Computed values

Within PET-OMAD-S (machine-learned potential), intermetallic La₄Ir₄Zn₃Pd (P2/m, no. 10) is found to have a formation energy of -0.69 eV/atom.
Within PET-MAD-S 1.6+D3(BJ) (machine-learned potential), CsRb₃Cd₂Sn₂Te₈ (P222, no. 16) is found to have a formation energy of -0.83 eV/atom.
Within r2SCAN-L, Sc₂SiS (R3̄m, no. 166) (remark: doubtful: it includes the strain energy of another functional's geometry) is found to have a formation energy of -1.38 eV/atom.
the magnesium lanthanum silicide MgLaSi₂ (I4₁/amd, no. 141) was studied in r2SCAN+SOC (remark: doubtful: it includes the strain energy of another functional's geometry), where its formation energy equals -0.63 eV/atom.